Computed values

Calculations on vanadium (V, which isn't a vacancy) on Si's site in alpha-quartz SiO2 (P3221) (in its lowest form at each charge) with DFT-r2SCAN (remark: not checked against measurements) yield a relaxation volume (charge 0) of 10.3 Å³. Calculations on an O atom (bonded to 3 In and 1 Zn; 3.35 Å from the defect) at an O vacancy (charge +2; the missing O was bonded to 3 In; nearest metals In at 2.2 Å, In at 2.3 Å, In at 2.6 Å, Ga at 3.3 Å and Zn at 3.7 Å) in low-density a-InGaZnO4 model with ρ = 4.75 g·cm⁻³ with DFT-r2SCAN (remark: not checked against measurements; a learned potential made the glass; includes a lasting rearrangement of the glass; without the cell's charged background, about 0.2 eV higher per unit of positive charge; with the core hole its sign may differ) yield an initial-state O 1s binding-energy shift (relative to its element's mean in the defect-free film) of 0.51 eV and an initial-state O 1s binding-energy shift (relative to the same atom without the defect) of 0.40 eV. Calculations on the etch step HCl(g) → Cl (on 1 Cu) + H (on 1 O) (HCl splitting its H-Cl bond, starting over Cu and O) on bare Cu2O(111) (1.24 nm² cell) with HSE06-D3(BJ)//r2SCAN+rVV10 (remark: the surface is metastable, as it has a lower form) yield a calculated gap of the thin slab with its surface states (before the step) of 2.05 eV, a highest occupied level of the slab (before the step, relative to vacuum) of -5.84 eV, a lowest unoccupied level of the slab (before the step, relative to vacuum) of -3.79 eV and a calculated gap of the thin slab with its surface states (with the products adsorbed) of 1.93 eV. Calculations on the gas-phase dissociative electron attachment e⁻ + WCp(CO)(NO) → WCp(CO) + NO⁻ with r2SCAN-D4//ωB97X-D3(BJ) (remark: not checked against measurements; the double hybrid and the other functionals disagree; a ground state's spin is unsure) yield a thermochemical threshold energy at 0 K of 3.98 eV. Calculations on carbon substituting for oxygen in ZnO (zinc(II) oxide) (charge -1, spin 1/2, about C1 symmetry, nucleus: O with 4 Zn at 1.95 to 2.03 Å, 3.22 Å from the atom with the most spin) with DD-PBE0 on HSE06 geometries yield an isotropic ¹⁷O hyperfine coupling a of -15.9 MHz, an axial ¹⁷O hyperfine coupling b (A∥ = a + 2b) of -4.37 MHz, a quadrupole coupling eQVzz/h of ¹⁷O of 0.55 MHz and a net spin on the atom (in its Voronoi cell) of 0.025 electrons. Calculations on the reaction N-H* + HfCp2Cl2 → N-Hf(C5H5)2Cl* + HCl (HfCp2Cl2 = dichlorobis(cyclopentadienyl)hafnium) at a full inhibitor layer of acetic acid (bound by AcOH + NH2* → C2H3O2* + NH3; 4.3 per nm²), less one molecule per cell, on amorphous Si3N4 with surface densities of 4.3 NH2 and 4.3 NH per nm² (1.16 nm² cell, gas at 10 Pa) with transition-state theory on ωB97M-V//r2SCAN+rVV10 (remark: not checked against measurements; a spectator ligand has slipped on or left its metal; its edge-sharing tetrahedra may be unusually reactive; one patch of a glass that a learned potential made; the slab has a lower form; with estimated vibrations) yield a log10 of the net rate per site in s⁻¹, ignoring competing reactions (150 °C) of -24.6, a log10 of the net rate per site in s⁻¹, ignoring competing reactions (250 °C) of -20.3 and a log10 of the net rate per site in s⁻¹, ignoring competing reactions (350 °C) of -17.4. Calculations on AlN (wurtzite), Ca content 16.7% and Si content 16.7% of cation sites ((0001) film at -2% biaxial strain, one quasi-random Al32Ca8Si8N48 cell) with DFT-PBEsol (remark: not checked against measurements) yield a static permittivity perpendicular to c (at fixed strain) of 9.36 and a static permittivity along c (at fixed strain) of 11.43. With HSE06-D3(BJ)//r2SCAN+rVV10, we obtain for the etch step (*Si)2(*SiH)SiH + H2O(g) + H2O(g) → (*Si)2SiH(OH) + *SiH2 + H2O(g) (H2O breaking the Si-Si dimer bond, with a second H2O as the proton's relay) on Si(100)-(2×1) slab fully H-capped at the dimers, one H per dimer atom (1.18 nm² cell) (remark: r2SCAN+rVV10 missed its lab check on barriers) an activation barrier (from the adsorbed state) of 1.15 eV, a transition-state energy (relative to the separated reactants) of 0.64 eV and a reverse barrier (from the adsorbed products) of 1.60 eV.